{"formula": "thermal ALD of RhAl on Al/Rh-terminated RhAl(110) from [RhCl(PF3)2]2, then Al(C2H5)3", "case": "doses: 10 Pa for 2 s then 100 Pa for 10 s, with 5 s purges", "xc": "a mean-field microkinetic model on r2SCAN+rVV10//rev-vdW-DF2 (worse than guessing on published processes)", "remark": "this model missed its lab check; the window may not be saturated; growth from the precursor alone may be false; near this end, the cycles swing, perhaps falsely, and their mean is taken", "minimum temperature of the ALD window, scanned from 50 to 400 °C [°C]": 125}
{"formula": "ABC-type thermal Rh ALD on Rh(111) (A = Rh(hfac)(CO)2, B = O2, C = CH3OH)", "case": "doses: 10 Pa for 2 s then 100 Pa for 10 s then 100 Pa for 10 s, with 5 s purges, hfac: hexafluoroacetylacetonate", "xc": "a mean-field microkinetic model on optB88-vdW//rev-vdW-DF2 (worse than guessing on published processes)", "remark": "this model missed its lab check; the model has no sink for the precursor's carbon, so any that stays limits growth", "minimum temperature of the ALD window, scanned from 50 to 400 °C [°C]": 150}
{"formula": "thermal atomic layer deposition of cobalt on Co(0001) with cobalt acetylacetonate (Co(acac)2) followed by O2 and then NH3", "case": "doses: 10 Pa for 2 s then 100 Pa for 10 s then 100 Pa for 10 s, with 5 s purges, acac: acetylacetonate", "xc": "a mean-field microkinetic model on r2SCAN+rVV10//rev-vdW-DF2 (worse than guessing on published processes)", "remark": "this model missed its lab check; the model has no sink for the precursor's carbon, so any that stays limits growth; the precursor may be bound too weakly, as this method favours another spin; saturation is unsure, as dense layers rebuild the surface", "minimum temperature of the ALD window, scanned from 50 to 400 °C [°C]": 275}
{"formula": "thermal ALD of Ru on Ru(10-15) cycling Ru(dmpd)2 (step 1), O3 (step 2) and H2 (step 3)", "case": "doses: 10 Pa for 2 s then 100 Pa for 10 s then 100 Pa for 10 s, with 5 s purges, dmpd: 2,4-dimethylpentadienyl", "xc": "a mean-field microkinetic model on r2SCAN+rVV10//rev-vdW-DF2 (worse than guessing on published processes)", "remark": "this model missed its lab check; every site acts as a step edge in the model; the precursor already loosens a ligand as it lands; the model has no sink for the precursor's carbon, so any that stays limits growth; the window has gaps", "minimum temperature of the ALD window, scanned from 50 to 400 °C [°C]": 50}